DFT results

Au₂Ge₂Y (#139)
functional: r²SCAN
electronic density of states near the Fermi level (within about 0.2 eV): 0.242 states/eV per atom

Pd₂Ta (#63)
functional: HSE
remark: doubtful
electronic density of states near the Fermi level (within about 0.2 eV): 0.322 states/eV per atom

AgAu₅Si (#123)
functional: HISS+SOC
remark: doubtful
electronic density of states near the Fermi level (within about 0.2 eV): 0.313 states/eV per atom

MoPt2-type Pt₂W, +1% (001) biaxial strain
functional: r2SCAN+D3(BJ)-ATM
electronic density of states near the Fermi level (within about 0.2 eV): 0.538 states/eV per atom
avg. Fermi velocity vF: 5.778 10⁵ m/s
total energy per atom referenced to zero strain: 5.762 meV per atom
half-trace of the in-plane stress tensor (compression negative): 6.004 GPa

Cu₂SnTe₃ (#44), pressure: 3 GPa
functional: r²SCAN
electronic density of states near the Fermi level (within about 0.2 eV): 0.074 states/eV per atom

Ag₅Sn (#189)
functional: SG4
electronic density of states near the Fermi level (within about 0.2 eV): 0.307 states/eV per atom

Ba₂MnSe₆Ti (#164), +1.5% (0001) biaxial strain
functional: r2SCAN+SOC
remark: not the ground state
electronic density of states near the Fermi level (within about 0.2 eV): 0.221 states/eV per atom
maximum local spin moment: 3.284 μ_B
largest single-atom μ_orb (magnitude): 0.028 μ_B

AuCuMg₄ (#97)
functional: TM
electronic density of states near the Fermi level (within about 0.2 eV): 0.359 states/eV per atom

LaZn3 (Pmmn)
functional: r²SCAN
electronic density of states near the Fermi level (within about 0.2 eV): 0.664 states/eV per atom

SnTe (P42/mmc)
functional: GGA-PBEsol
electronic density of states near the Fermi level (within about 0.2 eV): 0.616 states/eV per atom
isotropically averaged Drude plasma energy: 5.080 eV
in-plane Drude plasma frequency: 4.117 eV
c-axis unscreened plasma energy: 6.596 eV
bulk resistivity × MFP, directional mean: 15.06 10⁻¹⁶ Ω m²
resistivity–mean free path product in the basal plane: 21.67 10⁻¹⁶ Ω m²

C₄Ta₃W (#38)
functional: TM
electronic density of states near the Fermi level (within about 0.2 eV): 0.471 states/eV per atom

Au₃V (#129)
functional: HISS
electronic density of states near the Fermi level (within about 0.2 eV): 0.377 states/eV per atom